Calculated properties

Formula; Space group; Case; Method; Remark; Density of states within about 0.4 eV of the Fermi energy [states/eV per atom]
tetragonal VPd2Au2; I4/mmm; -; r2SCAN; -; 0.754
tetragonal Hf3TaRu4; P4/mmm; neutral tantalum vacancy defect (VTa), 32-atom cell; LDA (VWN); -; 0.285
orthorhombic VRuNi2Si5; Imm2; -; r2SCAN; -; 0.278
D019 Ti3In; P6_3/mmc; substitutional calcium impurity at the indium site (CaIn), 1 in 6; r2SCAN; -; 1.163
β-PdCu; -; substitutional gallium impurity at the copper site (GaCu), 3.7% Ga; r2SCAN; doubtful; 0.742
monoclinic TaMo3Ir8Co4; Cm; -; r²SCAN+rVV10; -; 0.704
trigonal NiCu3Al2; P3m1; -; HSE06; -; 0.329
cubic Ni4AgIn; F-43m; substitutional gold impurity at the nickel site (AuNi), 1 in 16; HISS; "not the ground state; doubtful"; 0.559